DFT results

When the reaction Al(Me-amd)* → Al* + Me-amd* on Al/Co-terminated CoAl(110) (Me-amd: N,N'-dimethylacetamidinate) is calculated with harmonic transition-state theory on optB88-vdW//rev-vdW-DF2 (remark: the same calculation in rev-vdW-DF2 missed its lab check on barriers; a much lower path may exist; DFT didn't follow the whole path), the log10 of the forward rate constant in s⁻¹ at 200 °C is -4.6, the log10 of the forward rate constant in s⁻¹ at 300 °C is -2.0, the log10 of the forward rate constant in s⁻¹ at 400 °C is -0.2 and the log10 kb (s⁻¹ per site, unit coverages) at 300 °C is 6.2.
When an isolated [100] nanowire with a diameter of 1.26 nm, made of Mo (space group Im-3m) (25 atoms per repeat, 300 K, current along the wire) is calculated with RPBE on rescaled r²SCAN geometries (remark: not checked against measurements), the ballistic Landauer conductance at μ − EF = -0.2 eV is 22.4 G₀, the ballistic Landauer conductance at μ − EF = -0.1 eV is 21.7 G₀, the ballistic Landauer conductance at μ − EF = +0.1 eV is 18.8 G₀ and the ballistic Landauer conductance at μ − EF = +0.2 eV is 17.8 G₀.